{"formula": "ScAu2", "sg": "I4/mmm", "case": "(001) surface, 17.6 Å film", "xc": "DFT (PBE)", "calculated band gap [eV]": 0.00}
{"formula": "CSi3", "sg": "C2/m", "xc": "DFT (r2SCAN)", "calculated band gap [eV]": 0.00}
{"formula": "NaCl-type SnAs (001) surface", "case": "14.3 Å film", "xc": "WC", "calculated band gap [eV]": 0.00}
{"formula": "MgHg2", "sg": "I4/mmm", "measured": "band gap 0 eV (tI6 (MoSi2), a metal, no gap)", "xc": "MS2", "calculated band gap [eV]": 0.00}
{"formula": "Ag4WO4 (001) surface", "sg": "I4/mmm", "case": "9.7 Å film", "xc": "DFT (PBE)", "calculated band gap [eV]": 1.41}
{"formula": "xenotime-type ScAsO4", "xc": "DFT (PBEsol)", "calculated band gap [eV]": 3.85}
{"formula": "WMoSe3Te", "sg": "C2/m", "case": "sheet, 1 layer", "xc": "HSE06@PBE", "calculated band gap [eV]": 1.84}
{"formula": "ZrNi4As2", "sg": "P42/mnm", "xc": "DFT (PBEsol)", "calculated band gap [eV]": 0.00}